Q: What does rev-vdW-DF2 give for SiH2Cl on Si-terminated C54 TiSi2(111) with preadsorbed CH3CH(CH3)O (4.4 nm⁻²) (periodic surface cell of 1.36 square nanometres) (remark: the surface itself rearranges; the layer rearranges into a higher form than its reference, and a lower one may exist; the layer has a lower arrangement that the search missed; the search may have missed a lower arrangement of the layer)?
A: The maximum Si-H bond length within the adsorbate is 1.86 Å.